Computed values

Task: estimate the RPBE//rev-vdW-DF2 result for SiH4* → SiH3* + H* on Si-terminated C54-TiSi2(111) with 7.3 Cl/nm² preadsorbed (supercell area of 1.36 nm²) (remark: the layer has a lower arrangement that the search missed; the surface itself rearranges; counts from the reactant's rearranged layer; the top may be too high, as its layer is in a higher form than the reactant's; may include a further rebuilding of the surface; the clean surface's value is doubtful; it binds differently on the clean surface).
Answer: energy of the transition state less that on the clean surface, both relative to the gas 0.97 eV

Q: What does DFT (r2SCAN) give for wurtzite AlN with Ca on 16.7% of the cation sites and Ta on 8.33% of the cation sites (stress-free, one quasi-random Al36Ca8Ta4N48 cell, uniform polarization reversal through the layered hexagonal structure) (remark: not checked against measurements)?
A: The switching barrier is 215.8 meV per formula unit, the energy of the reversed state relative to the start, with the dopants left in place is 19.7 meV per formula unit and the spontaneous polarization (half the charge switched along c) is 122.4 μC/cm².

Q: What does HISS give for a Si dangling bond (backed by three Si, a centre of the Pb family) with added OH near the interface of SiO2 on a Si(001) substrate (model #3) (0.9 Å deep in Si, measured from interface 1) (remark: one site in one model; the site was built around H, so may be tight; a lower structure may be missing; includes a wider rearrangement of the stack; not checked against measurements)?
A: The binding energy (positive if bound) relative to a free OH radical (charge 0 before and after) is 5.28 eV, the binding energy (positive if bound) relative to a free OH radical (Fermi level at the VBM of Si) is 5.21 eV, the binding energy (positive if bound) relative to a free OH radical (Fermi level at mid-gap of Si) is 5.28 eV and the binding energy (positive if bound) relative to a free OH radical (Fermi level at the CBM of Si) is 5.07 eV.

Task: estimate the ωB97X-D3(BJ) result for the gas-phase reaction HfI4 + cyclo[OSiH2OSiH2OSiH2] → Hf(OSiH2OSiH2OSiH2I)I3 (second reactant: a molecular model of a siloxane ring of three Si; surface modeled: silica).
Answer: Hf-I distance (reacting bond in the first reactant) 2.64 Å, Hf-I Mayer bond order (reacting bond in the first reactant) 1.26, Hirshfeld charge on the Hf in the first reactant 0.39 e, Si-O distance (reacting bond in the second reactant) 1.64 Å, Si-O Mayer bond order (reacting bond in the second reactant) 1.11 and Hirshfeld charge on the Si at the reaction site in the second reactant 0.51 e

Q: What does r2SCAN+rVV10 give for one Mo adatom on strained Ir(111) (ε_xx = ε_yy = +1.5%)?
A: The distance to the nearest Ir atom (at the easiest hop's saddle) is 2.27 Å, the height above the clean surface's outermost atom (at the easiest hop's saddle) is 1.68 Å, the Bader charge (at the easiest hop's saddle) is 0.82 e and the magnitude of its Hirshfeld spin moment (at the easiest hop's saddle) is 0.00 μB.

Q: What does DFT (r2SCAN) give for the substitutional Si-F pair (both on Cu sites) in cubic Cu (space group Fm-3m, #225) (separated by 4.34 Å in a supercell with 108 lattice sites, nominal site-to-site distance 4.37 Å, 1 host atom adjacent to both)?
A: The shortest F-Cu distance is 2.23 Å and the displacement of F off the lattice site is 0.40 Å.

Task: estimate the r2SCAN+rVV10 result for the reaction [C2H3O2]* + Ru(tmm)(CO)3 → [C2H3O2]Ru(tmm)(CO)2* + CO (Ru(tmm)(CO)3 = tricarbonyl(trimethylenemethane)ruthenium) at a full inhibitor layer of acetic acid (bound by AcOH + OH* → C2H3O2* + H2O; 5.6 per nm²) on Cu2O(100) with 5.6×10¹⁴ cm⁻² bridging OH (copper native oxide model) (surface cell area 1.43 nm²) (remark: not checked against measurements; an unconfirmed saddle).
Answer: transition-state energy (relative to the separated reactants) 1.51 eV and activation barrier (from the adsorbed state) 1.98 eV

Task: estimate the hybrid DFT (HSE06) result for interstitial Na in HfO2 (space group Pca21).
Answer: distance from the Na atom to its nearest neighbour, O (charge +1) 1.98 Å

Q: What does LAK give for hexagonal Hf2S (space group P63/mmc, #194) (r2SCAN-relaxed structure)?
A: The product ρλ of resistivity and mean free path (constant mean free path, along a) is 24.3 ×10⁻¹⁶ Ω m², the product ρλ of resistivity and mean free path (constant mean free path, along c) is 27.2 ×10⁻¹⁶ Ω m² and the product ρλ of resistivity and mean free path (constant mean free path, from the conductivity's mean over directions) is 25.2 ×10⁻¹⁶ Ω m².

Q: What does DFT (r2SCAN) give for Re on Ru's site at the I1 stacking fault on (0001) in Ru (space group P63/mmc) (remark: this method missed its lab check; the reference site may not be converged)?
A: The change in the fault energy per 1% of sites (estimated for a dilute random solution) is -0.2 mJ/m².

Task: estimate the transition-state theory on optB88-vdW//r2SCAN+rVV10 result for the reaction N-H* + Hf(MeCp)2Me2 → N-Hf(MeCp)Me2* + MeCpH (Hf(MeCp)2Me2 = dimethylbis(methylcyclopentadienyl)hafnium) on amorphous Si3N4 with 4.3 NH2 and 4.3 NH per nm² (2.33 nm² cell, gas at 10 Pa) (remark: r2SCAN+rVV10 missed its lab check on sticking probabilities; its edge-sharing tetrahedra may be unusually reactive; one patch of a glass that a learned potential made; the slab has a lower form; with estimated vibrations).
Answer: log10 of the rate constant of the reaction from the adsorbed state in s⁻¹ (250 °C) -5.7

Q: What does rev-vdW-DF2 give for the reaction WH2Cp2* + H* → WHCp2* + H2* on W(110) (remark: the barrier may be far too high, as the path may not begin at the reactant's lowest pose)?
A: The W-H distance in the transition state (breaking bond) is 2.56 Å, the H-H distance in the transition state (forming bond) is 0.77 Å, the magnitude of the transition state's imaginary frequency (rigid slab) is 360 cm-1, the net Bader charge on the adsorbate in the transition state is -0.59 e and the zero-point correction to the forward barrier is -0.05 eV.